Simulation summary

Crystal & Space group & System & Theory & Remark & Result \\
\hline
WMoS3Te & P3m1 & - & r2SCAN+rVV10 & - & energy of formation -0.7 eV/atom \\
Cr-Pd compound CrPd4 & I4/m & - & MACE-MPA-0 (machine-learned potential) & not the ground state; without LO-TO splitting & top optical phonon 185 cm-1 \\
tantalum nitride Ta4N3 & I4/mmm & - & PET-MAD-S 1.6 (machine-learned potential) & - & volume 12 Å³/atom \\
calcium lead gallium oxide Ca3PbGa4O10 & P1 & - & WC & doubtful: it includes the strain energy of another functional's geometry & energy of formation -2.3 eV/atom \\
HfZrCoNi & Amm2 & +2% biaxial strain in the (001) plane, other dimensions held & r2SCAN & without LO-TO splitting & top optical phonon 203 cm-1 \\
potassium silver oxide KAgO & P4/nmm & - & SevenNet-l3i5 (machine-learned potential) & doubtful: the cell is unstable against strain in DFT & elastic constant C11 17.59 GPa; elastic constant C12 85.58 GPa; elastic constant C13 30.09 GPa; elastic constant C33 52.60 GPa; elastic constant C44 12.20 GPa \\
InAl3P2As2 & R3m & - & r2SCAN & - & theoretical band gap 1.6 eV \\
Fr2Li3I2Br3 & C2/m & - & r2SCAN+D3(BJ)-ATM & doubtful: the cell and its end members may not have kept one structure & energy of mixing from Fr2Li3I5 and Fr2Li3Br5 in the C2/m structure 2.433 meV/atom \\